Calculated properties

| formula | space group | system | theory | remark | result |
|---|---|---|---|---|---|
| GaInO4Zn | P2/m | Hg_Ga defect, Ga and Zn ordered in rows, charge 0, spin 1/2, about Cs symmetry, nucleus: In with 6 O at 2.15 to 2.22 Å, 5.67 Å from the atom with the most spin, mean of 2 alike | PBEsol on HSE06 geometries | - | quadrupole coupling eQVzz/h of ¹¹⁵In 153 MHz; net spin on the atom (in its Voronoi cell) 0.000 electrons |
| InP | F-43m | 1/2[1-10](111) slip, shuffle set, ε_xx = ε_yy = −2% with x and y in the slip plane | HSE06 on r2SCAN geometries | not checked against measurements | unstable stacking fault energy (relaxed only along the normal) 1004 mJ/m² |
| Si(100)-(2×1), with one I on each dimer atom | - | etch step (*Si)2(*SiI)SiI + I2(g) → (*Si)2SiI2 + *SiI2 (I2 breaking the Si-Si dimer bond), 1.18 nm² cell | transition-state theory on r2SCAN+rVV10 | this method missed its lab check on barriers; a lower path may exist; includes the strain of a crowded layer | log10 of the rate of crossing the barrier in s⁻¹ (from the gas at 1 Torr, per free site, 25 °C) -46.8; log10 of the rate of crossing the barrier in s⁻¹ (from the gas at 1 Torr, per free site, 250 °C) -25.9; log10 of the rate of crossing the barrier in s⁻¹ (from the gas at 1 Torr, per free site, 600 °C) -14.6; log10 of the rate constant of crossing the barrier in s⁻¹ (from the adsorbed state, 25 °C) -41.6; log10 of the rate constant of crossing the barrier in s⁻¹ (from the adsorbed state, 250 °C) -18.3; log10 of the rate constant of crossing the barrier in s⁻¹ (from the adsorbed state, 600 °C) -5.9 |
| Ru(PF3)4 adsorbed on Ru(0001) with an O precoverage of 7.5 nm⁻² | - | 1.59 nm² surface supercell | r2SCAN+rVV10//rev-vdW-DF2 | the same calculation in rev-vdW-DF2 missed its lab check on clean surfaces; an adsorbed state may be short-lived | formation energy (against Ru(s), HF(g), PH3(g) and H2(g)) -9.92 eV; change in adsorption energy from the clean surface (positive if weaker) 1.17 eV |
| amorphous Al2O3 film surface with an areal OH density of 7.2/nm² | - | reaction C8H17S* + H* → OctSH at a full inhibitor layer of 1-octanethiol (bound by OctSH + OH* → C8H17S* + H2O; 4.5 per nm²), 1.11 nm² surface unit cell | HSE06-D3(BJ)//r2SCAN+rVV10 | r2SCAN+rVV10 missed its lab check on layers' densities and losses; one patch of a glass that a learned potential made; the saddle may be that of another motion; the slab has a lower form | activation barrier 1.23 eV |
| H interstitial in an amorphous In-Ga mixed oxide (In:Ga = 3:1 by moles of metal) | - | charge +1, hydroxyl O bonded to In at 2.25, 2.25 and 2.63 Å, next O at 2.11 Å from H | r2SCAN | a learned potential made the glass; this method's wavenumbers just missed their lab check | harmonic O-H stretch wavenumber 3607 cm-1; O-H bond length 0.972 Å; Bader charge of H 0.57 e |
| ion-pair dissociation of gaseous NbH into Nb⁺ and H⁻ by electron impact | - | - | B2GP-PLYP-D3(BJ)//ωB97X-D3(BJ) | not checked against measurements; an atom's spin-orbit lowering may be too small | thermochemical threshold energy at 0 K 8.81 eV |
| α-cristobalite SiO2(101) surface with a single-silanol density of 4.9 nm⁻² | - | reaction O-TaCl4* + BH3 → O-TaHCl3* + BH2Cl (ligand swap with a co-reactant; following O-H* + TaCl5 → O-TaCl4* + HCl; the grafted Ta is bonded to one O and one OH of the surface), surface cell area 1.63 nm² | transition-state theory on HSE06-D3(BJ)//r2SCAN+rVV10 | not checked against measurements; the products lie above the transition state; the saddle may be that of another motion | log10 of the rate constant of crossing the barrier in s⁻¹ (from the adsorbed state, 400 °C) 7.7 |
| cubic GaP | - | Ge_P defect, q = -1, n_def = 1 × 10²⁰ cm⁻³, no scattering by free carriers | r2SCAN + T-matrix and Boltzmann transport | this method missed its lab check on dopants that give free carriers | lattice thermal conductivity at 300 K (with only the defect's mass change) 74.1 W/(m K) |
| freestanding (111)-oriented ZrO2 thin film 5 cation layers thick, cut from the ferroelectric orthorhombic Pca2_1 phase | - | polar axis along c, N substituted for O on the positive face and F for O on the negative face, 1 of each per 46 Å² cell | r2SCAN+rVV10 | not checked against measurements | surface energy (mean of both faces, relative to the crystal and free HF and NH3 and H2O at 0 K) 1.60 J/m2; energy relative to the bulk monoclinic (P21/c) phase and free HF and NH3 and H2O at 0 K 491.6 meV per cation; energy of the crystal that it was cut from relative to the bulk monoclinic (P21/c) phase 34.8 meV per cation; energy change from the bare film (per pair of charges put on the faces, taking up HF and NH3 and giving off H2O, negative if favorable) 0.060 eV; vacuum level at the polarization's positive face minus that at its negative face -0.31 eV; change in ionisation energy from the bare film (from the bulk band edge, mean of both faces) -0.44 eV |
| an adlayer of atomic N on Mo/Si-terminated tetragonal MoSi2(110) | - | 1.25 nm² cell | optB88-vdW//rev-vdW-DF2 | not checked against measurements; the surface itself rearranges; lies above a mixture of thinner and denser layers in rev-vdW-DF2; may be far too high, as forms that rebuild the surface were set aside | mean formation energy per adsorbate (12.8 per nm², against N2(g)) -0.47 eV |
| a-InGaZnO (In:Ga:Zn = 4:1:1) | - | O atom (bonded to 3 In and 1 Zn at 2.06 to 2.34 Å), no defects, quench #3 | r2SCAN with semicore states | such values missed their lab check; a learned potential made the glass; the sign means little, as η is near 1 | quadrupole coupling C_Q of ¹⁷O -2.00 MHz |
| polar dissociation of an isolated AlHFCl molecule to AlHF⁺ and Cl⁻ by electron impact | - | - | B2GP-PLYP-D3(BJ)//ωB97X-D3(BJ) | not checked against measurements | thermochemical threshold energy at 0 K 9.25 eV |
| gaseous Cr(CO)5(SMe2) | - | - | ωB97M-V//PBE0-D3(BJ) | - | ground-state spin multiplicity 1 |
| a free-standing (010) film of 6 cation layers cut from polar orthorhombic (Pca21) HfO2 | - | polar axis c, with 1 × (O replaced by NH) on each face per 26 Å² cell | HSE06 on r2SCAN+rVV10 geometries | this method missed its lab check; sensitive to the arrangement of H; the k-mesh can miss a band edge | ionisation energy (from the bulk band edge, mean of both faces) 7.75 eV |
| aqueous cleavage of the Si-C bond of Si(OH)3-CH2NH2 (a cluster model of a low-k film, as made or after a plasma) by HF2⁻ | - | 3 added explicit waters, c(etchant) = 1 mol/L, along the associative path | r2SCAN-D4/SMD//B3LYP-D4 | this method missed its lab check | Gibbs energy of the reactant complex relative to the separated reactants (25 °C) -33.7 kJ/mol; Gibbs energy of the first transition state relative to the separated reactants (Si-F forms, 25 °C) -1.9 kJ/mol; Gibbs energy of the intermediate relative to the separated reactants (adduct, 25 °C) -15.7 kJ/mol; Gibbs energy of the second transition state relative to the separated reactants (Si-C breaks and H transfer, 25 °C) 75.7 kJ/mol; Gibbs energy of the product complex relative to the separated reactants (25 °C) -136.1 kJ/mol |
| a-HfO2/a-InGaZn4O7 interface with a nearby oxygen vacancy | - | 5.5 Å into the amorphous HfO2 from interface 2, total charge +2, reaction: H in the O vacancy + H on a nearby anion → the vacancy + H2 | r2SCAN + harmonic transition-state theory | one path at one site in one model; the H2 is bound to the site; more than one step, with one saddle converged; only H's modes are counted; no tunnelling; not checked against measurements | kinetic isotope effect on the reverse rate, hydrogen over deuterium (at 125 °C) 2.5; kinetic isotope effect on the reverse rate, hydrogen over deuterium (at 400 °C) 2.0 |
| HfO2 on In-terminated InP(001) | - | O atom (bonded to 1 Hf at 1.98 Å and 2 In at 2.10 to 2.21 Å; 0.4 Å into the InP from the interface) in a stack | PBEsol ΔSCF on HSE06 geometries | atoms' shifts narrowly missed their lab check; one small model of the interface; includes this model's interface dipole | core-level O 1s binding-energy shift (relative to the mean line inside the amorphous HfO2) -0.43 eV; initial-state part of the O 1s shift (relative to the mean line inside the amorphous HfO2) -0.04 eV; final-state (screening) part of the O 1s shift (relative to the mean line inside the amorphous HfO2) -0.39 eV |
| (100) HfF4 with one additional HfF4 unit | - | reaction HfBr* + F* + HBr(g) → HfBr2* + HF(g) at the added Hf atom (originally bonded to 6 F), surface unit cell of 1.52 nm² | ωB97M-V//r2SCAN+rVV10 | not checked against measurements | reaction energy of the ligand's uptake 0.27 eV |
| aqueous cleavage of the B-N bond of B(NH2)(OH)-NHB(NH2)2 (a cluster model of boron nitride) by HF with H3O⁺ | - | 3 extra explicit H2O, [preassociated etchant] = 1 M, associative mechanism | r2SCAN-D4/SMD//B3LYP-D4 | this method missed its lab check; no saddle was found, so a constrained structure stands in for it | Gibbs energy of the third transition state relative to the separated reactants (B-N breaks, 25 °C) -17.4 kJ/mol |
| substitutional gadolinium at the Hf site in the 180° polarization domain wall lying on (100) in Pca2_1 HfO2 | - | with the tetragonal pattern reversed and the polar layers in register, charge -1, defect at (0, 0, 0) of the non-polar parent's cell, one defect per 51 Å² of wall, wall moving with oxygen crossing the cation plane | r2SCAN on r2SCAN+rVV10 geometries | not checked against measurements | barrier for the same area of wall without the defect 0.090 eV |
| a-Si3N4 with 4.3 NH2/nm² and 4.3 NH/nm² | - | reaction N-H* + Ru(tmm)(CO)3 → N-Ru(CO)3(tmm·H)* (Ru(tmm)(CO)3 = tricarbonyl(trimethylenemethane)ruthenium) at a full inhibitor layer of 2,2,6,6-tetramethyl-3,5-heptanedione (enol) (bound by Hthd + NH2* → C11H19O2* + NH3; 1.7 per nm²), less one molecule per cell,, surface cell area 1.16 nm², p = 10 Pa | transition-state theory on r2SCAN+rVV10 | not checked against measurements; from a constrained structure, not a true saddle; its edge-sharing tetrahedra may be unusually reactive; one patch of a glass that a learned potential made; the product can fall back, so it assumes a further step that takes 1 s; the reference layer relaxed to a lower form; the slab has a lower form; the true top may be higher; with estimated vibrations | log10 of the net rate per site in s⁻¹, ignoring competing reactions (150 °C) -12.2; log10 of the net rate per site in s⁻¹, ignoring competing reactions (250 °C) -12.4; log10 of the net rate per site in s⁻¹, ignoring competing reactions (350 °C) -12.6 |
| a-SiCN:H (39 at.% H, Si36N22C28H54) | - | reaction Si-N + HF → Si-F + H-N of one molecule with one Si-N bond, local environment of one bond selected as typical: 1.72 Å long, 3 N and 1 C on the attacked Si, 1 H and 2 Si on the outgoing N, whose other bonds lie at 118° and 128° to it | r2SCAN+rVV10 | barely checked against measurements; the glass is a bond-switching model; other bonds change too; probably about 0.2 eV too low, to judge by coupled cluster on molecules; the highest of 3 saddles; a higher saddle may lie on the way | transition-state energy (relative to the free gas and the empty glass) 0.62 eV; activation barrier (from the molecule's lowest state beside the bond) 1.02 eV |
| polar orthorhombic (Pca21) ZrO2 with Ba on 3.12% of the cation sites and compensating vacancies on 1.56% of the O sites | - | (001) film at +1% biaxial strain, one quasi-random Zr31BaO63 cell, lowest unconstrained path found for polarization reversal in 32 formula units | r2SCAN | not checked against measurements | switching barrier 26.2 meV per formula unit |